Computed values

DFT-r2SCAN predicts that the point defect Fe$_\text{Bi}$ in ferroelectric SrBi$_2$Ta$_2$O$_9$ (remark: this charge state isn't settled) has a distance between Fe and its nearest neighbor O in the +5 charge state of 1.73 Å, a distance of the Fe atom from the lattice site, charge +5 of 0.74 Å, a distance between Fe and its nearest neighbor O in the +4 charge state of 1.78 Å, a distance of the Fe atom from the lattice site, charge +4 of 0.67 Å, a distance between Fe and its nearest neighbor O in the 0 charge state of 1.87 Å and a distance of the Fe atom from the lattice site, charge 0 of 0.54 Å.